Relaxed structures from a DFT study of N2 adsorbed on Rh(111) precovered with 1.9 (Cp) per nm²

They can include metastable forms and reference structures, such as a clean host or a free molecule. Learned potentials proposed many of the starting structures, and made any amorphous part.

A slab (C15H15N2Rh100), relaxed in rev-vdW-DF2 with the first 50 atoms held:
132
Lattice="13.4753 0 0 -6.7377 11.67 0 0 0 22.5" pbc="T T F"
Rh 0 1.556 6
Rh 2.695 1.556 6
Rh 5.39 1.556 6
Rh 8.085 1.556 6
Rh 10.78 1.556 6
Rh -1.347 3.89 6
Rh 1.348 3.89 6
Rh 4.043 3.89 6
Rh 6.738 3.89 6
Rh 9.433 3.89 6
Rh -2.695 6.224 6
Rh 0 6.224 6
Rh 2.695 6.224 6
Rh 5.39 6.224 6
Rh 8.085 6.224 6
Rh -4.043 8.558 6
Rh -1.347 8.558 6
Rh 1.348 8.558 6
Rh 4.043 8.558 6
Rh 6.738 8.558 6
Rh -5.39 10.892 6
Rh -2.695 10.892 6
Rh 0 10.892 6
Rh 2.695 10.892 6
Rh 5.39 10.892 6
Rh 1.348 0.778 8.2
Rh 4.043 0.778 8.2
Rh 6.738 0.778 8.2
Rh 9.433 0.778 8.2
Rh 12.128 0.778 8.2
Rh 0 3.112 8.2
Rh 2.695 3.112 8.2
Rh 5.39 3.112 8.2
Rh 8.085 3.112 8.2
Rh 10.78 3.112 8.2
Rh -1.347 5.446 8.2
Rh 1.348 5.446 8.2
Rh 4.043 5.446 8.2
Rh 6.738 5.446 8.2
Rh 9.433 5.446 8.2
Rh -2.695 7.78 8.2
Rh 0 7.78 8.2
Rh 2.695 7.78 8.2
Rh 5.39 7.78 8.2
Rh 8.085 7.78 8.2
Rh -4.043 10.114 8.2
Rh -1.347 10.114 8.2
Rh 1.348 10.114 8.2
Rh 4.043 10.114 8.2
Rh 6.738 10.114 8.2
Rh 0.002 0 10.346
Rh 8.084 0.001 10.346
Rh -2.695 4.67 10.344
Rh 2.7 0.005 10.374
Rh 5.383 0.006 10.375
Rh 10.78 0.009 10.377
Rh 1.361 2.335 10.38
Rh 4.045 2.332 10.379
Rh 6.725 2.337 10.383
Rh 9.44 2.33 10.373
Rh 12.123 2.334 10.377
Rh 0 4.678 10.376
Rh 2.698 4.679 10.365
Rh 5.386 4.678 10.364
Rh 8.083 4.679 10.375
Rh -1.338 6.999 10.369
Rh 1.347 7.004 10.373
Rh 4.043 6.999 10.382
Rh 6.738 7.002 10.373
Rh 9.423 7.001 10.372
Rh -2.696 9.337 10.371
Rh 0.014 9.332 10.369
Rh 2.691 9.328 10.382
Rh 5.395 9.326 10.377
Rh 8.072 9.334 10.371
Rh -0.001 1.556 12.514
Rh 8.084 1.556 12.514
Rh -1.361 3.9 12.517
Rh 1.33 3.875 12.502
Rh 4.041 3.919 12.514
Rh 6.752 3.876 12.504
Rh 9.443 3.901 12.513
Rh -2.696 6.206 12.511
Rh -4.021 8.577 12.502
Rh -1.372 8.575 12.499
Rh 4.043 8.595 12.502
Rh -5.418 10.9 12.514
Rh 0.025 10.899 12.508
Rh 2.684 10.905 12.519
Rh 5.399 10.904 12.516
Rh 2.692 6.218 12.598
Rh 5.389 6.217 12.603
Rh -2.697 10.885 12.597
Rh 2.671 1.569 12.703
Rh 5.413 1.572 12.702
Rh 10.78 1.56 12.726
Rh -0.022 6.214 12.696
Rh 8.103 6.217 12.692
Rh 1.347 8.58 12.703
Rh 6.737 8.58 12.703
N 10.773 1.557 14.635
C 2.185 6.502 14.637
C 5.902 6.502 14.64
C -2.696 11.472 14.637
C 2.861 0.689 14.701
C 5.22 0.692 14.699
C 3.3 2.058 14.728
C 4.778 2.059 14.727
C 0.824 5.924 14.695
C 7.264 5.927 14.696
C -0.14 6.99 14.725
C 8.225 6.995 14.722
C 2.004 7.971 14.699
C 6.079 7.97 14.701
C 0.598 8.27 14.726
C 7.484 8.274 14.726
H 1.892 0.354 15.076
H 6.191 0.358 15.071
H 2.716 2.882 15.14
H 5.361 2.885 15.139
H 0.63 4.917 15.068
H 7.461 4.921 15.07
H -1.15 6.896 15.125
H 9.236 6.904 15.121
H 2.773 8.642 15.085
H 5.308 8.64 15.087
H 0.171 9.188 15.134
H 7.909 9.192 15.135
H 2.989 6.029 15.211
H 5.098 6.026 15.213
H -2.695 10.523 15.185
N 10.769 1.549 15.756

A slab (C15H15N2Rh100), relaxed in rev-vdW-DF2 with the first 50 atoms held:
132
Lattice="13.4753 0 0 -6.7377 11.67 0 0 0 22.5" pbc="T T F"
Rh 0 1.556 6
Rh 2.695 1.556 6
Rh 5.39 1.556 6
Rh 8.085 1.556 6
Rh 10.78 1.556 6
Rh -1.347 3.89 6
Rh 1.348 3.89 6
Rh 4.043 3.89 6
Rh 6.738 3.89 6
Rh 9.433 3.89 6
Rh -2.695 6.224 6
Rh 0 6.224 6
Rh 2.695 6.224 6
Rh 5.39 6.224 6
Rh 8.085 6.224 6
Rh -4.043 8.558 6
Rh -1.347 8.558 6
Rh 1.348 8.558 6
Rh 4.043 8.558 6
Rh 6.738 8.558 6
Rh -5.39 10.892 6
Rh -2.695 10.892 6
Rh 0 10.892 6
Rh 2.695 10.892 6
Rh 5.39 10.892 6
Rh 1.348 0.778 8.2
Rh 4.043 0.778 8.2
Rh 6.738 0.778 8.2
Rh 9.433 0.778 8.2
Rh 12.128 0.778 8.2
Rh 0 3.112 8.2
Rh 2.695 3.112 8.2
Rh 5.39 3.112 8.2
Rh 8.085 3.112 8.2
Rh 10.78 3.112 8.2
Rh -1.347 5.446 8.2
Rh 1.348 5.446 8.2
Rh 4.043 5.446 8.2
Rh 6.738 5.446 8.2
Rh 9.433 5.446 8.2
Rh -2.695 7.78 8.2
Rh 0 7.78 8.2
Rh 2.695 7.78 8.2
Rh 5.39 7.78 8.2
Rh 8.085 7.78 8.2
Rh -4.043 10.114 8.2
Rh -1.347 10.114 8.2
Rh 1.348 10.114 8.2
Rh 4.043 10.114 8.2
Rh 6.738 10.114 8.2
Rh 2.692 0.002 10.368
Rh 5.39 0.013 10.37
Rh 10.789 0.006 10.394
Rh 1.351 2.328 10.366
Rh 4.042 2.335 10.372
Rh 6.725 2.327 10.369
Rh 9.442 2.329 10.369
Rh 12.12 2.334 10.379
Rh -2.693 4.681 10.371
Rh 0.003 4.67 10.368
Rh 2.708 4.666 10.372
Rh 5.373 4.671 10.376
Rh 8.079 4.664 10.352
Rh -4.028 6.998 10.365
Rh -1.347 7.003 10.371
Rh 1.341 6.998 10.363
Rh 4.04 7.017 10.373
Rh 6.737 7.013 10.373
Rh -2.683 9.336 10.373
Rh -0.012 9.331 10.377
Rh 2.704 9.327 10.375
Rh 5.392 9.338 10.372
Rh 8.082 9.326 10.382
Rh 1.354 11.663 10.354
Rh 6.73 11.665 10.363
Rh 8.076 1.547 12.509
Rh 0.014 1.558 12.519
Rh -1.344 3.877 12.504
Rh 1.331 3.901 12.509
Rh 6.76 3.906 12.503
Rh 9.407 3.902 12.511
Rh 2.683 6.227 12.514
Rh 5.388 6.211 12.505
Rh 8.088 6.205 12.505
Rh -4.052 8.563 12.502
Rh 1.359 8.568 12.51
Rh -5.368 10.904 12.512
Rh -2.688 10.88 12.505
Rh 0.006 10.903 12.52
Rh 2.658 10.895 12.51
Rh 2.677 1.547 12.61
Rh 0.013 6.217 12.601
Rh 5.411 10.893 12.595
Rh 5.399 1.549 12.694
Rh 10.771 1.566 12.71
Rh 4.036 3.907 12.699
Rh -2.705 6.207 12.698
Rh 6.757 8.547 12.69
Rh -1.339 8.57 12.707
Rh 4.026 8.557 12.701
N 10.697 1.665 14.611
C 3.185 1.833 14.643
C -0.481 6.495 14.639
C 5.448 10.321 14.64
C 4.548 1.263 14.701
C 5.507 2.333 14.727
C 3.358 3.301 14.7
C 4.762 3.609 14.728
C -1.838 5.91 14.698
C -2.807 6.971 14.735
C -0.668 7.961 14.703
C 6.121 8.045 14.721
C 4.643 8.087 14.729
C -2.075 8.254 14.736
C 6.602 9.399 14.696
C 4.243 9.468 14.701
H 4.747 0.258 15.076
H 6.519 2.248 15.125
H 2.575 3.963 15.075
H 5.188 4.528 15.135
H -2.022 4.901 15.071
H -3.815 6.872 15.14
H 6.683 7.196 15.116
H 4.039 7.277 15.14
H 0.107 8.632 15.079
H -2.509 9.17 15.142
H 7.577 9.712 15.074
H 3.287 9.838 15.075
H 2.367 1.358 15.196
H 0.339 6.026 15.194
H 5.485 11.258 15.202
N 10.648 1.728 15.732

A slab (C15H15N2Rh100), relaxed in rev-vdW-DF2 with the first 50 atoms held:
132
Lattice="13.4753 0 0 -6.7377 11.67 0 0 0 22.5" pbc="T T F"
Rh 0 1.556 6
Rh 2.695 1.556 6
Rh 5.39 1.556 6
Rh 8.085 1.556 6
Rh 10.78 1.556 6
Rh -1.347 3.89 6
Rh 1.348 3.89 6
Rh 4.043 3.89 6
Rh 6.738 3.89 6
Rh 9.433 3.89 6
Rh -2.695 6.224 6
Rh 0 6.224 6
Rh 2.695 6.224 6
Rh 5.39 6.224 6
Rh 8.085 6.224 6
Rh -4.043 8.558 6
Rh -1.347 8.558 6
Rh 1.348 8.558 6
Rh 4.043 8.558 6
Rh 6.738 8.558 6
Rh -5.39 10.892 6
Rh -2.695 10.892 6
Rh 0 10.892 6
Rh 2.695 10.892 6
Rh 5.39 10.892 6
Rh 1.348 0.778 8.2
Rh 4.043 0.778 8.2
Rh 6.738 0.778 8.2
Rh 9.433 0.778 8.2
Rh 12.128 0.778 8.2
Rh 0 3.112 8.2
Rh 2.695 3.112 8.2
Rh 5.39 3.112 8.2
Rh 8.085 3.112 8.2
Rh 10.78 3.112 8.2
Rh -1.347 5.446 8.2
Rh 1.348 5.446 8.2
Rh 4.043 5.446 8.2
Rh 6.738 5.446 8.2
Rh 9.433 5.446 8.2
Rh -2.695 7.78 8.2
Rh 0 7.78 8.2
Rh 2.695 7.78 8.2
Rh 5.39 7.78 8.2
Rh 8.085 7.78 8.2
Rh -4.043 10.114 8.2
Rh -1.347 10.114 8.2
Rh 1.348 10.114 8.2
Rh 4.043 10.114 8.2
Rh 6.738 10.114 8.2
Rh 10.781 0.003 10.344
Rh 1.344 7.003 10.348
Rh 0 0.014 10.377
Rh 2.697 0.013 10.364
Rh 5.392 0.004 10.374
Rh 8.079 0.007 10.372
Rh -1.338 2.331 10.368
Rh 1.35 2.337 10.374
Rh 4.048 2.32 10.399
Rh 6.74 2.325 10.381
Rh 9.42 2.336 10.382
Rh -2.688 4.677 10.379
Rh 0.01 4.66 10.364
Rh 2.686 4.659 10.378
Rh 5.387 4.662 10.352
Rh 8.086 4.675 10.361
Rh -4.04 7.003 10.37
Rh -1.36 6.997 10.374
Rh 4.044 7.013 10.377
Rh 6.747 7.002 10.36
Rh -5.378 9.34 10.376
Rh -2.708 9.338 10.377
Rh -0.006 9.34 10.364
Rh 2.708 9.336 10.371
Rh 5.392 9.331 10.379
Rh 10.78 1.546 12.513
Rh -1.359 3.903 12.501
Rh 4.058 3.925 12.505
Rh 6.731 3.927 12.512
Rh 9.445 3.876 12.504
Rh 0.016 6.239 12.509
Rh 2.683 6.235 12.519
Rh 5.395 6.217 12.514
Rh -1.324 8.576 12.504
Rh 1.333 8.554 12.509
Rh 6.727 8.569 12.503
Rh -5.397 10.882 12.509
Rh -2.719 10.895 12.514
Rh 2.714 10.893 12.505
Rh 5.38 10.906 12.517
Rh 2.69 1.56 12.604
Rh 8.073 6.218 12.6
Rh 0.006 10.878 12.583
Rh -0.017 1.547 12.701
Rh 5.383 1.563 12.701
Rh 8.112 1.572 12.7
Rh 1.348 3.919 12.694
Rh -2.684 6.219 12.697
Rh -4.048 8.577 12.703
Rh 4.04 8.56 12.717
C 2.195 1.887 14.641
C 8.562 6.493 14.639
N 4.052 8.582 14.625
C 0.061 11.429 14.628
C 5.6 0.613 14.693
C 7.955 0.676 14.693
C 0.844 1.286 14.702
C 5.998 1.993 14.734
C 7.477 2.031 14.731
C -0.139 2.334 14.726
C 1.988 3.353 14.697
C 0.577 3.626 14.721
C 9.926 5.922 14.698
C -2.591 6.992 14.73
C 8.735 7.96 14.7
C -3.337 8.269 14.731
H 4.644 0.233 15.055
H 0.671 0.276 15.078
H 8.932 0.358 15.061
H -1.148 2.225 15.125
H 8.038 2.871 15.143
H 2.747 4.038 15.08
H 0.134 4.542 15.117
H 10.121 4.914 15.07
H -1.581 6.911 15.134
H 7.951 8.622 15.072
H -2.914 9.186 15.145
H 3.002 1.443 15.232
H 5.399 2.801 15.157
H 7.741 6.018 15.187
H 0.088 10.472 15.161
N 4.066 8.598 15.747

A slab (C15H15N2Rh100), relaxed in rev-vdW-DF2 with the first 50 atoms held:
132
Lattice="13.4753 0 0 -6.7377 11.67 0 0 0 22.5" pbc="T T F"
Rh 0 1.556 6
Rh 2.695 1.556 6
Rh 5.39 1.556 6
Rh 8.085 1.556 6
Rh 10.78 1.556 6
Rh -1.347 3.89 6
Rh 1.348 3.89 6
Rh 4.043 3.89 6
Rh 6.738 3.89 6
Rh 9.433 3.89 6
Rh -2.695 6.224 6
Rh 0 6.224 6
Rh 2.695 6.224 6
Rh 5.39 6.224 6
Rh 8.085 6.224 6
Rh -4.043 8.558 6
Rh -1.347 8.558 6
Rh 1.348 8.558 6
Rh 4.043 8.558 6
Rh 6.738 8.558 6
Rh -5.39 10.892 6
Rh -2.695 10.892 6
Rh 0 10.892 6
Rh 2.695 10.892 6
Rh 5.39 10.892 6
Rh 1.348 0.778 8.2
Rh 4.043 0.778 8.2
Rh 6.738 0.778 8.2
Rh 9.433 0.778 8.2
Rh 12.128 0.778 8.2
Rh 0 3.112 8.2
Rh 2.695 3.112 8.2
Rh 5.39 3.112 8.2
Rh 8.085 3.112 8.2
Rh 10.78 3.112 8.2
Rh -1.347 5.446 8.2
Rh 1.348 5.446 8.2
Rh 4.043 5.446 8.2
Rh 6.738 5.446 8.2
Rh 9.433 5.446 8.2
Rh -2.695 7.78 8.2
Rh 0 7.78 8.2
Rh 2.695 7.78 8.2
Rh 5.39 7.78 8.2
Rh 8.085 7.78 8.2
Rh -4.043 10.114 8.2
Rh -1.347 10.114 8.2
Rh 1.348 10.114 8.2
Rh 4.043 10.114 8.2
Rh 6.738 10.114 8.2
Rh 6.735 2.332 10.345
Rh -2.687 4.668 10.35
Rh 8.079 4.668 10.348
Rh -4.043 7.007 10.345
Rh 4.037 7.005 10.348
Rh 2.697 -0.001 10.382
Rh 1.346 2.332 10.376
Rh 4.031 2.333 10.377
Rh 9.441 2.322 10.367
Rh 12.119 2.32 10.377
Rh 0.013 4.664 10.38
Rh 2.693 4.657 10.374
Rh 5.373 4.663 10.375
Rh -1.346 7.015 10.374
Rh 1.346 7.008 10.364
Rh 6.733 7.017 10.374
Rh -5.395 9.344 10.374
Rh -2.687 9.334 10.373
Rh -0.001 9.338 10.37
Rh 2.692 9.34 10.364
Rh 5.397 9.344 10.377
Rh -6.736 11.667 10.377
Rh -1.341 11.664 10.371
Rh 1.341 11.663 10.374
Rh 4.05 11.667 10.407
Rh -0.015 1.575 12.508
Rh 5.417 1.565 12.506
Rh 8.061 1.581 12.512
Rh -1.364 3.914 12.516
Rh 6.748 3.897 12.514
Rh 9.418 3.918 12.515
Rh -2.717 6.214 12.52
Rh -0.019 6.209 12.501
Rh 5.399 6.216 12.507
Rh 8.088 6.208 12.512
Rh 2.699 6.253 12.51
Rh -4.033 8.526 12.506
Rh 4.018 8.538 12.511
Rh -2.713 10.905 12.497
Rh 2.69 10.898 12.502
Rh 2.697 1.555 12.592
Rh 1.354 8.553 12.598
Rh -5.379 10.883 12.585
Rh 10.754 1.584 12.712
Rh 1.324 3.905 12.705
Rh 4.068 3.907 12.696
Rh -1.363 8.544 12.702
Rh 6.735 8.521 12.691
Rh 0.002 10.913 12.704
Rh 5.388 10.889 12.697
N 10.616 1.638 14.611
C 2.704 2.143 14.634
C 0.868 8.84 14.636
C -5.826 10.523 14.629
C 1.524 3.033 14.7
C 3.884 3.032 14.695
C 1.966 4.401 14.725
C 3.444 4.399 14.723
C -0.492 8.258 14.697
C 6.004 8.815 14.722
C 7.418 9.064 14.689
C -1.459 9.321 14.733
C 5.31 10.12 14.728
C 0.683 10.307 14.7
C -0.724 10.603 14.734
C 6.315 11.146 14.696
H 12.906 0.486 15.078
H 0.558 2.704 15.088
H 4.855 2.697 15.064
H 1.385 5.226 15.139
H 4.029 5.225 15.129
H -0.682 7.25 15.07
H 5.549 7.908 15.123
H 8.17 8.362 15.057
H -2.465 9.225 15.143
H 1.454 10.979 15.083
H -1.151 11.52 15.145
H 2.712 1.204 15.199
H 1.687 8.371 15.193
H 4.314 10.247 15.156
H -4.989 10.959 15.184
N 10.529 1.641 15.731

A slab (C15H15Rh100), relaxed in rev-vdW-DF2 with the first 50 atoms held:
130
Lattice="13.4753 0 0 -6.7377 11.67 0 0 0 22.5" pbc="T T F"
Rh 0 1.556 6
Rh 2.695 1.556 6
Rh 5.39 1.556 6
Rh 8.085 1.556 6
Rh 10.78 1.556 6
Rh -1.347 3.89 6
Rh 1.348 3.89 6
Rh 4.043 3.89 6
Rh 6.738 3.89 6
Rh 9.433 3.89 6
Rh -2.695 6.224 6
Rh 0 6.224 6
Rh 2.695 6.224 6
Rh 5.39 6.224 6
Rh 8.085 6.224 6
Rh -4.043 8.558 6
Rh -1.347 8.558 6
Rh 1.348 8.558 6
Rh 4.043 8.558 6
Rh 6.738 8.558 6
Rh -5.39 10.892 6
Rh -2.695 10.892 6
Rh 0 10.892 6
Rh 2.695 10.892 6
Rh 5.39 10.892 6
Rh 1.348 0.778 8.2
Rh 4.043 0.778 8.2
Rh 6.738 0.778 8.2
Rh 9.433 0.778 8.2
Rh 12.128 0.778 8.2
Rh 0 3.112 8.2
Rh 2.695 3.112 8.2
Rh 5.39 3.112 8.2
Rh 8.085 3.112 8.2
Rh 10.78 3.112 8.2
Rh -1.347 5.446 8.2
Rh 1.348 5.446 8.2
Rh 4.043 5.446 8.2
Rh 6.738 5.446 8.2
Rh 9.433 5.446 8.2
Rh -2.695 7.78 8.2
Rh 0 7.78 8.2
Rh 2.695 7.78 8.2
Rh 5.39 7.78 8.2
Rh 8.085 7.78 8.2
Rh -4.043 10.114 8.2
Rh -1.347 10.114 8.2
Rh 1.348 10.114 8.2
Rh 4.043 10.114 8.2
Rh 6.738 10.114 8.2
Rh 0.005 -0.001 10.349
Rh 8.081 -0.001 10.349
Rh -2.695 4.674 10.347
Rh 2.701 0.004 10.375
Rh 5.382 0.005 10.376
Rh -1.339 2.34 10.354
Rh 1.366 2.336 10.382
Rh 4.045 2.332 10.38
Rh 6.721 2.337 10.383
Rh 9.427 2.338 10.352
Rh 0.003 4.683 10.377
Rh 2.699 4.678 10.367
Rh 5.386 4.678 10.366
Rh 8.08 4.683 10.375
Rh -1.338 7 10.37
Rh 1.348 7.003 10.374
Rh 4.043 6.999 10.384
Rh 6.738 7.002 10.374
Rh 9.424 7.002 10.373
Rh -2.697 9.336 10.373
Rh 0.013 9.332 10.371
Rh 2.69 9.323 10.383
Rh 5.396 9.321 10.378
Rh 8.073 9.333 10.373
Rh 4.043 11.664 10.354
Rh -0.021 1.558 12.521
Rh 8.105 1.561 12.52
Rh 10.78 1.56 12.528
Rh -1.368 3.878 12.521
Rh 1.327 3.872 12.504
Rh 4.041 3.916 12.516
Rh 6.756 3.873 12.506
Rh 9.449 3.881 12.519
Rh -2.695 6.2 12.511
Rh -4.022 8.575 12.504
Rh -1.371 8.574 12.501
Rh 4.043 8.598 12.504
Rh -5.422 10.902 12.515
Rh 0.03 10.902 12.509
Rh 2.699 10.922 12.524
Rh 5.386 10.92 12.522
Rh 2.692 6.214 12.599
Rh 5.39 6.214 12.603
Rh -2.696 10.884 12.596
Rh 2.669 1.566 12.704
Rh 5.416 1.569 12.702
Rh -0.023 6.211 12.697
Rh 8.105 6.215 12.693
Rh 1.35 8.581 12.701
Rh 6.735 8.581 12.703
C 2.184 6.499 14.636
C 5.904 6.495 14.639
C -2.698 11.466 14.636
C 2.86 0.686 14.702
C 5.22 0.683 14.699
C 3.303 2.053 14.729
C 4.781 2.051 14.728
C 0.821 5.927 14.696
C 7.269 5.928 14.697
C -0.138 6.996 14.725
C 8.225 7.001 14.723
C 2.008 7.968 14.697
C 6.074 7.965 14.7
C 0.603 8.274 14.726
C 7.478 8.275 14.726
H 6.19 0.347 15.069
H 1.891 0.352 15.076
H 2.72 2.878 15.141
H 5.365 2.875 15.141
H 0.623 4.92 15.07
H 7.472 4.923 15.071
H -1.15 6.907 15.124
H 9.237 6.915 15.121
H 2.779 8.637 15.083
H 5.3 8.631 15.085
H 0.18 9.193 15.135
H 7.897 9.196 15.136
H 2.987 6.024 15.211
H 5.103 6.015 15.212
H -2.699 10.516 15.183
